Calculated properties

product complex of the gas-phase protolysis Ir(acac)(CO)2 + CH3SH → Ir(CH3S)(CO)2 + Hacac, singlet; Hacac: acetylacetone (enol), acac: acetylacetonate
functional: ωB97X-D3(BJ)
molar entropy at 298 K and 1 bar referenced to the isolated reactants: -152.8 J/(mol K)
Hirshfeld fragment charge (first reactant): 0.07 e

reactant complex of the gas-phase oxidative addition Cu(hfac) + HI → CuH(hfac)I, singlet; hfac: hexafluoroacetylacetonate
functional: ωB97X-D3(BJ)
molar entropy at 298 K and 1 bar referenced to the isolated reactants: -127.0 J/(mol K)
Hirshfeld fragment charge (first reactant): -0.20 e

reactant complex of the gas-phase protolysis AlH(CH3)2 + CH3C(O)OH → AlH(CH3C(O)O)(CH3) + CH4, multiplicity = 1
functional: ωB97X-D3(BJ)
molar entropy at 298 K and 1 bar referenced to the isolated reactants: -172.5 J/(mol K)
Hirshfeld fragment charge (first reactant): -0.24 e

Al(CH2)(CH3)Cl···OH complex in the exit channel of the gas-phase abstraction reaction between Al(CH3)2Cl and atomic oxygen, triplet spin state
functional: ωB97X-D3(BJ)
molar entropy at 298 K and 1 bar referenced to the isolated reactants: -96.6 J/(mol K)
Al–O distance for the extra bond between the two reactants: 1.70 Å
Mayer bond index of the additional Al–O bond joining the two reactants: 1.21
Hirshfeld fragment charge (first reactant): 0.42 e
net spin population on the first reactant fragment: 1.96

the product complex of the gas-phase protolysis ScHBr2 + H2 → ScH2Br + HBr, singlet
functional: ωB97X-D3(BJ)
molar entropy at 298 K and 1 bar referenced to the isolated reactants: -93.6 J/(mol K)
Hirshfeld fragment charge (first reactant): 0.10 e

reactant complex of the gas-phase ligand exchange SiH(N(CH3)2)3 + Zn(C2H5)2 → Si(CH2CH3)(N(CH3)2)3 + ZnH(C2H5), multiplicity = 1
functional: ωB97X-D3(BJ)
molar entropy at 298 K and 1 bar referenced to the isolated reactants: -197.7 J/(mol K)
N–Zn distance for the extra bond between the two reactants: 2.40 Å
Mayer bond index of the additional N–Zn bond joining the two reactants: 0.14
Hirshfeld fragment charge (first reactant): 0.15 e

reactant complex of the gas-phase abstraction Ru(cymene)(chd) + CH3 → Ru(cyclo[C(CH(CH2)(CH3))CHCHC(CH3)CHCH])(chd) + CH4, doublet; chd: 1,3-cyclohexadiene, cymene: p-cymene
functional: ωB97X-D3(BJ)
molar entropy at 298 K and 1 bar referenced to the isolated reactants: -101.7 J/(mol K)
Hirshfeld fragment charge (first reactant): 0.00 e
net spin population on the first reactant fragment: 0.02

reactant complex of the gas-phase protolysis Hf(N(CH3)2)3Cp + CH3OH → Hf(N(CH3)2)3(CH3O) + CpH, multiplicity = 1
functional: ωB97X-D3(BJ)
molar entropy at 298 K and 1 bar referenced to the isolated reactants: -161.9 J/(mol K)
Hirshfeld fragment charge (first reactant): 0.05 e

the reactant complex of the gas-phase protolysis GaF3 + HN(CH3)2 → Ga(N(CH3)2)F2 + HF, singlet
functional: ωB97X-D3(BJ)
molar entropy at 298 K and 1 bar referenced to the isolated reactants: -158.6 J/(mol K)
Hirshfeld fragment charge (first reactant): -0.39 e

the reactant complex of the gas-phase abstraction Al(CH3)2Cl + NH2 → Al(CH2)(CH3)Cl + NH3, doublet
functional: ωB97X-D3(BJ)
molar entropy at 298 K and 1 bar referenced to the isolated reactants: -128.6 J/(mol K)
Al–N distance for the extra bond between the two reactants: 1.78 Å
Mayer bond index of the additional Al–N bond joining the two reactants: 1.19
Hirshfeld fragment charge (first reactant): 0.18 e
net spin population on the first reactant fragment: 0.92

product complex of the gas-phase ligand exchange Pt(CH3)2(cod) + AlH(CH3)2 → PtH(CH3)(cod) + Al(CH3)3, singlet; cod: 1,5-cyclooctadiene
functional: ωB97X-D3(BJ)
molar entropy at 298 K and 1 bar referenced to the isolated reactants: -173.5 J/(mol K)
Pt–Al distance for the extra bond between the two reactants: 2.82 Å
Mayer bond index of the additional Pt–Al bond joining the two reactants: 0.20
Hirshfeld fragment charge (first reactant): 0.15 e

reactant complex of the gas-phase reaction MoH2Cp2 + Si(OH)3(Si(OH)3) → MoH(Si(OH)3)Cp2 + SiH(OH)3, singlet; second reactant: a molecular model of an oxygen vacancy, which is an Si-Si bond; surface modeled: silica
functional: ωB97X-D3(BJ)
molar entropy at 298 K and 1 bar referenced to the isolated reactants: -180.7 J/(mol K)
Hirshfeld fragment charge (first reactant): 0.16 e

encounter complex of Ta(CH3)3Cl2 and SiF2 preceding the gas-phase insertion that yields Ta(SiF2CH3)(CH3)2Cl2, multiplicity = 1
functional: ωB97X-D3(BJ)
molar entropy at 298 K and 1 bar referenced to the isolated reactants: -151.1 J/(mol K)
Cl–Si distance for the extra bond between the two reactants: 2.78 Å
Mayer bond index of the additional Cl–Si bond joining the two reactants: 0.23
Hirshfeld fragment charge (first reactant): 0.09 e

the reactant complex of the gas-phase insertion SiH(N(CH3)2)3 + SiCl2 → CH3N(CH3)Si(N(CH3)2)(SiHCl2)N(CH3)CH3, singlet
functional: ωB97X-D3(BJ)
molar entropy at 298 K and 1 bar referenced to the isolated reactants: -193.3 J/(mol K)
N–Si distance for the extra bond between the two reactants: 2.04 Å
Mayer bond index of the additional N–Si bond joining the two reactants: 0.60
Hirshfeld fragment charge (first reactant): 0.31 e

entrance-channel complex of the gas-phase WOF4 + SiH(CH3)3 → WH(O)F3 + SiF(CH3)3 exchange reaction, multiplicity = 1
functional: ωB97X-D3(BJ)
molar entropy at 298 K and 1 bar referenced to the isolated reactants: -149.0 J/(mol K)
Hirshfeld fragment charge (first reactant): -0.12 e

reactant complex of the gas-phase protolysis MoH2(EtCp)2 + HI → MoH2(EtCp)I + EtCpH, singlet; EtCpH: 1-ethylcyclopentadiene
functional: ωB97X-D3(BJ)
molar entropy at 298 K and 1 bar referenced to the isolated reactants: -143.7 J/(mol K)
Hirshfeld fragment charge (first reactant): 0.10 e